Computed values

When SiMe2Cl2 adsorbed on amorphous HfO2 with 6.7 OH per nm² (coverage 0.84 per nm², reacted: split into SiC2H6Cl (on O) and Cl (on Hf), 1 Si-Cl bond opened) is calculated with HSE06-D3//r2SCAN+rVV10 (remark: not checked against measurements; one small patch, and a learned potential made the glass; other products may be lower), the E_ads for reactive adsorption from the gas phase (negative if exothermic) is -1.85 eV.
We ran hybrid DFT (HSE06) on an interstitial C atom close to the interface between SiO2 and 4H-SiC(1-100) (1.1 Å into the amorphous SiO2 from interface 1, bonded to 1 C + 1 O at charge +2, bonded to 1 O + 2 Si at charge -2) (remark: one site in one model; the defect moves or rebonds away from this site) and found that its net spin moment of the cell at charge +2 is 0.00 Bohr magnetons, its C–O bond length, the shortest bond of the C atom, in charge state +2 is 1.147 Å and its IAO charge of the C atom, charge state +2 is 0.48 e.
We ran DFT (r2SCAN) on V_O–V_O in rutile germanium dioxide (global-minimum configuration found for each charge state) (remark: not checked against measurements) and found that its E(0/1+) - E_VBM is 2.05 eV, its linear pressure coefficient of ε(+1/0) − E_VBM is -20 meV/GPa and its rate of change with pressure of E_C − E_T for the (+1/0) level is 71 meV/GPa.
When Al on Zr's site in amorphous Zr41Si11N48 (mean over sites) is calculated with RPBE on r2SCAN geometries (remark: not checked against measurements; a learned potential made the glass; sites were chosen for an easy hop of the host's atom), the E_bind to an adjacent Zr vacancy (> 0 for attraction) is -0.25 eV, the energy barrier for hopping into an adjacent Zr vacancy is 1.12 eV and the activation energy offset from zirconium self-diffusion by vacancy hopping (migration energy difference minus vacancy binding energy) is -0.45 eV.
When gaseous RhBr(CO)2⁺ (doublet, cation of: bromodicarbonylrhodium) is calculated with ωB97X-D3(BJ), the ZPE is 0.470 eV, the lowest normal-mode frequency (harmonic) is 62 cm^-1 and the highest harmonic frequency is 2316 cm^-1.
When single-layer AlTe with a GaSe-type structure stacked on polar single-layer α-In2Se3 (1×1 on 1×1 cells, the polar layer strained to fit, the polar layer's dipole towards GaSe-type AlTe, which lies on its fourfold side) is calculated with rev-vdW-DF2 (remark: not checked against measurements), the VBM energy with the top-side vacuum level set to zero is -5.211 eV and the E_CBM w.r.t. the vacuum above the top surface is -4.296 eV.
When dissociation of adsorbed CH3C into CH2C* and H* on Al-terminated θ-CuAl2(001) is calculated with harmonic transition-state theory on r2SCAN+rVV10//rev-vdW-DF2 (remark: the same calculation in rev-vdW-DF2 missed its lab check on barriers; the surface itself rearranges), the log10 of the forward rate constant in s⁻¹ at 200 °C is -0.6, the log10 of the forward rate constant in s⁻¹ at 300 °C is 1.7, the log10 of the forward rate constant in s⁻¹ at 400 °C is 3.4 and the log10 of the reverse rate constant in s⁻¹ at 300 °C, per site at unit coverages is 7.0.
We ran PBE0-D3(BJ)//ωB97X-D3(BJ) on the gas-phase dissociative ionization e⁻ + 2-C5F8 → C2F5 + CF3CC⁺ (rearranged) + 2 e⁻ (parent molecule: octafluoro-2-pentyne) and found that its 0 K thermochemical limit for the reaction is 15.13 eV.